- the aqueous equilibrium [CoCl(H2O)5]²⁺ + Cl⁻ ⇌ [CoCl2(H2O)4]⁺ + H2O: DLPNO-CCSD(T)/CBS//B3LYP-D4 plus ωB97M-V/SMD solvation with no outer waters (remark: the same calculation in ωB97M-V/SMD missed its lab check; the method's mean absolute error on like measurements is 9.5 log units; a large T1 diagnostic; a closed shell was kept, though an open one is lower) lg K for complex formation at 25 °C 10.7
- amorphous InGaZnO4 of low density (4.75 g/cm³), Zn atom (bonded to 5 O at 1.98 to 2.22 Å), defect-free, quenched sample 6: r2SCAN with semicore states (remark: such values missed their lab check; a learned potential made the glass) C_Q(⁶⁷Zn) 18.0 MHz